HNEtMe adsorbed on amorphous HfO2 with 6.7 OH per nm², not dissociated, surface concentration 0.84E14 cm-2 / rev-vdW-DF2//r²SCAN+rVV10 (remark: not checked against measurements; one small patch, and a learned potential made the glass) / binding energy to the surface (negative if bound) -1.19 eV